First-principles data

According to DFT-PBEsol, substitutional copper on the manganese site (Cu(Mn)) in Ni₂PtMnN [P4/mmm, No. 123] (on 1 of 8 sublattice sites) (remark: doubtful: it relaxed to a cell whose proportions differ from the given one's by over 8%) has a D(E) averaged from about 0.4 eV below to about 0.4 eV above EF of 0.997 states/eV per atom, a spin polarisation of the electronic states near the Fermi level of -1.44 %, a total spin moment per cell of 3.973 μB and a largest atomic spin magnetic moment of 2.712 μB.

According to DFT-r2SCAN, BiNaK₂ [P6₃/mmc, No. 194] has a V/N of 40 A^3/atom.